{"compound": "SiH4 on NiSi(111), Ni/Si-terminated, precovered with EtCp at 1.9 nm⁻²", "system": "simulation cell of 1.54 nm² in the surface plane", "method": "r²SCAN+rVV10//rev-vdW-DF2", "remark": "the same calculation in rev-vdW-DF2 missed its lab check on clean surfaces; an adsorbed state may be short-lived; the clean surface's cell may differ in width", "change in E_ads with respect to the pristine surface (positive = less strongly bound) [eV]": 0.00}
{"compound": "amorphous indium gallium zinc oxide with an atomic ratio of In:Ga:Zn = 2:1:3", "system": "Zn atom (bonded to 4 O; 3.24 Å from the defect) at an O vacancy holding one H (charge -1; as H on metal; the missing O was bonded to 1 In, 1 Ga and 1 Zn; nearest metals Zn at 1.7 Å, Ga at 1.7 Å, In at 2.3 Å, In at 2.8 Å and Zn at 3.2 Å)", "method": "LAK on r²SCAN geometries", "remark": "such values missed their lab check; a learned potential made the glass; it may ionize in a larger cell; metals trap two of the electrons, and in HSE06 such forms are almost never as stable as charge +1", "⁶⁷Zn quadrupolar coupling constant C_Q [MHz]": 23.5}
{"compound": "Ge(100)-(2×1), with one I on each dimer atom", "system": "etch step (*Ge)2(*GeI)GeI + H(g) → Ge-H-Ge, with the radical bridging the two atoms whose bond has parted (H• breaking the Ge-Ge dimer bond), 1.28 nm² cell", "method": "r²SCAN+rVV10", "remark": "not checked against measurements; its electronic state is in doubt", "reaction energy referenced to the separated reactants [eV]": -1.09}
{"compound": "rutile titanium dioxide", "system": "Ga_Ti-V_O pair, charge +2, spin 1/2, about C1 symmetry, nucleus: O with 2 Ti at 1.91 to 2.00 Å and 1 Ga at 1.96 Å, 2.67 Å from the atom with the most spin", "method": "HSE06", "oxygen-17 hyperfine interaction tensor eigenvalue closest to zero [MHz]": 0.02, "intermediate-magnitude principal value of the ¹⁷O hyperfine tensor [MHz]": 0.37, "largest-magnitude principal value of the ¹⁷O hyperfine tensor [MHz]": -12.7, "A_iso^core(¹⁷O) [MHz]": 3.29}